| formula | symmetry | system | method | remark | formation energy [eV] |
|---|---|---|---|---|---|
| As5AuSr8 | I-4, No. 82 | neutral strontium monovacancy (VSr) (site 2 of 2), 28-atom cell, from the pure elements | HSE06 | doubtful: it includes the strain energy of another functional's geometry | 3.76 |
| Hf9O3Re4 | P63/mmc, No. 194 | neutral nitrogen interstitial (N(i)), 32-atom cell, from the pure elements | PET-OMAD-S (machine-learned potential) | doubtful: a label or description may not fit the structure that was computed | -3.61 |
| Au3Ga4La2Zn | P-4m2, No. 115 | neutral lanthanum antisite on the gallium site (LaGa) (site 3 of 3), 30-atom cell, from the pure elements | PET-OMAD-S (machine-learned potential) | - | 0.95 |
| Al3As5Ga3P | Pm, No. 6 | neutral interstitial aluminum (Al(i)), 24-atom cell, from the pure elements | r²SCAN | doubtful | 3.07 |
| ordered PbS0.625Se0.375 | Pm, No. 6 | neutral lead monovacancy (VPb) (site 1 of 8), 32-atom cell, from the pure elements | GGA-PBEsol | - | 2.28 |
| SSeTe2W2 | P3m1, No. 156 | neutral tungsten monovacancy (VW) (next to 3 S and 3 Se), 24-atom cell, from the pure elements | r²SCAN | doubtful: it includes the strain energy of another functional's geometry | 4.91 |
| CdZn5S6 | Cm | neutral S vacancy (site 4 of 6), 48-atom cell, from the pure elements | HSE06 | - | 3.80 |
| ordered Sn0.3125Ge0.125Si0.5625 | P1, No. 1 | neutral silicon antisite on the germanium site (SiGe) (next to 1 Ge, 1 Si and 2 Sn), 32-atom cell, from the pure elements | r²SCAN | - | 0.05 |
| AlY2Zn | Fm-3m, No. 225 | neutral yttrium monovacancy (VY), 32-atom cell, from the pure elements | SG4 | doubtful: it includes the strain energy of another functional's geometry | 2.77 |
| Ag3Cu2 | R-3m, No. 166 | neutral copper monovacancy (VCu), 35-atom cell, Ag-rich | r²SCAN | - | 1.10 |
| GeSiZr3 | C2/m, No. 12 | neutral zirconium monovacancy (VZr) (next to 2 Ge and 2 Si), 30-atom cell, from the pure elements | SOGGA11 | doubtful: it includes the strain energy of another functional's geometry | 2.53 |
| CaSnSr | P31m, No. 157 | neutral interstitial strontium (Sr(i)), 27-atom cell, from the pure elements | AM05 | doubtful: it includes the strain energy of another functional's geometry | 2.31 |